Within RPBE, interstitial O at the coincidence interface of C54 TiSi2(001) with Ta-terminated WC-type TaN(0001) (one solute atom in 1.38 nm², cells matched 7:19 at the surfaces, in-plane twist 4.2°, TaN strains -1.2% and -1.8%, abc setting ordered shortest to longest) (remark: not checked against measurements; an idealized interface, with no sites tried inside the TaN) is found to have an E_seg at the most stable site, relative to a bulk TiSi₂ interstitial site (negative = bound) of -2.23 eV. Within r2SCAN, interstitial N at the coincidence interface of C54 TiSi2(001) with bcc Ta(110) (most stable interstitial site, one solute atom per 1.18 nm², matched at 6:15 surface cells, rotated by 10.7°, Ta strained by 1.6% and 0.2%, with a the shortest axis and c the longest) (remark: not checked against measurements; an idealized interface, with no sites tried inside the Ta) is found to have a segregation energy, E_seg, with the solute at an interstitial site in bulk TiSi₂ as reference (negative for attraction) of -3.31 eV. Within PBEsol, interstitial B atom at the (113) twin interface of TiSi₂ (C54) (one solute atom per 0.72 nm², Miller indices for the setting with short a, intermediate b and long c) (remark: not checked against measurements) is found to have an E_seg at the most stable site, relative to a bulk TiSi₂ interstitial site (negative = bound) of -0.84 eV. interstitial N at the coherent interface of C54 TiSi2(001) with O-terminated α-quartz SiO2(0001) (most stable interstitial site, one solute atom per 0.59 nm², matched at 1:1 surface cells, rotated by 0.1°, SiO2 strained by -2.9% and -3.4%, with a the shortest axis and c the longest) was studied in r2SCAN (remark: not checked against measurements; an idealized interface, with no sites tried inside the SiO2), where its segregation energy, E_seg, with the solute at an interstitial site in bulk TiSi₂ as reference (negative for attraction) equals -2.41 eV. Within RPBE+D4, interstitial O at the coincidence interface of C54 TiSi2(001) with two sheets of graphene (one solute atom per 0.59 nm², matched at 1:4 surface cells, rotated by 0.1°, graphene strained by -2.8% and -3.4%, with a the shortest axis and c the longest) (remark: not checked against measurements; an idealized interface, with no sites tried inside the graphene) is found to have an E_seg at the most stable site, relative to a bulk TiSi₂ interstitial site (negative = bound) of -2.85 eV. Within RPBE, interstitial C at the coincidence interface of C54 TiSi2(001) with Ru(0001) (solute areal density 1/(0.79 nm²), lattice-matched with 1:3 surface cells at a relative rotation of 29.9°, Ru lattice strained 2% and 1.4%, lattice parameters ordered a < b < c) (remark: not checked against measurements; an idealized interface, with no sites tried inside the Ru) is found to have an E_seg at the most stable site, relative to a bulk TiSi₂ interstitial site (negative = bound) of -0.66 eV. interstitial N at the coincidence interface of C54 TiSi2(001) with Si-terminated 3C-SiC(111) (most stable interstitial site, one solute atom per 0.59 nm², matched at 3:7 surface cells, rotated by 10.7°, SiC strained by 1.6% and 1%, with a the shortest axis and c the longest) was studied in r2SCAN (remark: not checked against measurements; an idealized interface, with no sites tried inside the SiC), where its segregation energy, E_seg, with the solute at an interstitial site in bulk TiSi₂ as reference (negative for attraction) equals -2.58 eV. Within PBEsol, interstitial H at the metastable form of the coincidence interface of C54 TiSi2(001) with N-terminated wurtzite AlN(000-1) (one solute atom in 0.79 nm², cells matched 4:9 at the surfaces, in-plane twist 0.1°, AlN strains 2.5% and 1.9%, abc setting ordered shortest to longest) (remark: not checked against measurements; an idealized interface, with no sites tried inside the AlN; the clean interface may be only metastable) is found to have an E_seg at the most stable site, relative to a bulk TiSi₂ interstitial site (negative = bound) of -0.79 eV. Within r2SCAN, interstitial O at the metastable form of the coincidence interface of C54 TiSi2(001) with N-terminated TiN(111) (most stable interstitial site, one solute atom per 1.38 nm², matched at 7:19 surface cells, rotated by 4.2°, TiN strained by -3.1% and -3.6%, with a the shortest axis and c the longest) (remark: not checked against measurements; an idealized interface, with no sites tried inside the TiN; the clean interface may be only metastable) is found to have a segregation energy, E_seg, with the solute at an interstitial site in bulk TiSi₂ as reference (negative for attraction) of -2.66 eV.